First-principles data

- amorphous ternary oxide containing gallium and zinc in a mole ratio of 1 to 5, Zn atom (bonded to 5 O and 1 H; to 5 O without the defect; 1.71 Å from the defect) at interstitial H (charge -1; as H on metal; nearest metals Zn at 1.6 Å, Zn at 1.7 Å, Zn at 2.7 Å, Zn at 2.9 Å and Zn at 3.0 Å): r2SCAN (remark: not checked against measurements; a learned potential made the glass; usually not the lowest form at this charge; includes a lasting rearrangement of the glass; without the cell's charged background, about 0.2 eV higher per unit of positive charge; with the core hole its sign may differ) Zn 1s binding energy shift in the initial-state approximation, relative to the Zn mean in the pristine film -0.09 eV, initial-state ΔBE(Zn 1s) vs. the same atom without the defect -0.02 eV
- amorphous In-Zn oxide (In:Zn = 5:1), Zn atom (bonded to 4 O; 2.91 Å from the defect) at interstitial H (charge +1; as a hydroxyl; nearest metals In at 2.5 Å, In at 2.6 Å, In at 2.7 Å, In at 2.8 Å and Zn at 2.9 Å): r2SCAN (remark: not checked against measurements; a learned potential made the glass; without the cell's charged background, about 0.2 eV higher per unit of positive charge; with the core hole its sign may differ) Zn 1s binding energy shift in the initial-state approximation, relative to the Zn mean in the pristine film -0.18 eV, initial-state ΔBE(Zn 1s) vs. the same atom without the defect 0.11 eV
- amorphous ternary oxide containing gallium and zinc in a mole ratio of 1 to 1, Zn atom (bonded to 5 O; 3.32 Å from the defect) at interstitial H (charge -1; as a hydroxyl; nearest metals Zn at 2.5 Å, Zn at 2.6 Å, Zn at 3.0 Å, Ga at 3.0 Å and Zn at 3.2 Å): r2SCAN (remark: not checked against measurements; a learned potential made the glass; metals trap two of the electrons; without the cell's charged background, about 0.2 eV higher per unit of positive charge; with the core hole its sign may differ) Zn 1s binding energy shift in the initial-state approximation, relative to the Zn mean in the pristine film -0.42 eV, initial-state ΔBE(Zn 1s) vs. the same atom without the defect 0.04 eV
- amorphous indium gallium zinc oxide with an atomic ratio of In:Ga:Zn = 5:1:3, Zn atom (bonded to 4 O; 2.87 Å from the defect) at an O vacancy (charge 0; the missing O was bonded to 2 In and 2 Zn; nearest metals Zn at 1.5 Å, In at 1.9 Å, In at 2.0 Å, Zn at 2.9 Å and Zn at 3.5 Å): r2SCAN (remark: not checked against measurements; a learned potential made the glass; the structure isn't a minimum in HSE06; with the core hole its sign may differ) Zn 1s binding energy shift in the initial-state approximation, relative to the Zn mean in the pristine film 0.23 eV, initial-state ΔBE(Zn 1s) vs. the same atom without the defect 0.06 eV